First-principles data

| crystal | space group | functional | result |
|---|---|---|---|
| lanthanum palladium zinc arsenide (La2Pd3ZnAs4) | P-4m2 | r²SCAN | ε″ (interband, 0.5 eV) 63; ε″ (interband, 0.75 eV) 37; ε″ (interband, 1 eV) 24; ε″ (interband, 1.25 eV) 15; ε″ (interband, 1.5 eV) 14; ε″ (interband, 2 eV) 15 |
| intermetallic SrPtBi2 | Cmmm | r²SCAN+rVV10 | ε″ (interband, 0.5 eV) 28; ε″ (interband, 0.75 eV) 25; ε″ (interband, 1 eV) 42; ε″ (interband, 1.25 eV) 28; ε″ (interband, 1.5 eV) 18; ε″ (interband, 2 eV) 15 |
| Sr2NiIrGa4 | Amm2 | r²SCAN | ε″ (interband, 0.5 eV) 63; ε″ (interband, 0.75 eV) 49; ε″ (interband, 1 eV) 32; ε″ (interband, 1.25 eV) 26; ε″ (interband, 1.5 eV) 21; ε″ (interband, 2 eV) 11 |
| intermetallic Ca2Ga3 | Fdd2 | r²SCAN | ε″ (interband, 0.5 eV) 64; ε″ (interband, 0.75 eV) 40; ε″ (interband, 1 eV) 36; ε″ (interband, 1.25 eV) 35; ε″ (interband, 1.5 eV) 34; ε″ (interband, 2 eV) 23 |
| intermetallic MnAl5 | P-62m | r²SCAN | ε″ (interband, 3 eV) 23; ε″ (interband, 5 eV) 6.5 |
| Ag5SnSe5 | C2/m | r²SCAN | ε″ (interband, 0.5 eV) 21; ε″ (interband, 0.75 eV) 11; ε″ (interband, 1 eV) 8.3; ε″ (interband, 1.25 eV) 8.7; ε″ (interband, 1.5 eV) 8.5; ε″ (interband, 2 eV) 6.3 |
| intermetallic ScTiZn6 | P-6m2 | r²SCAN | ε″ (interband, 3 eV) 14; ε″ (interband, 5 eV) 15 |
| intermetallic La2AgAu | P2_1/m | r²SCAN | ε″ (interband, 0.5 eV) 78; ε″ (interband, 0.75 eV) 54; ε″ (interband, 1 eV) 41; ε″ (interband, 1.25 eV) 34; ε″ (interband, 1.5 eV) 23; ε″ (interband, 2 eV) 13 |